1. GeCrTe3, free-standing 2D crystal: PBEsol cell length a 6.786 Å, avg. NN distance rNN 2.584 Å, vertical distance between the top and bottom atoms 3.402 Å
2. Sn2Si4C3Ge3 in No. 156: rev-vdW-DF2 cell length a 3.138 Å, lattice constant c 23.48 Å, mass per unit volume 5.009 g/cm³, avg. NN distance rNN 2.182 Å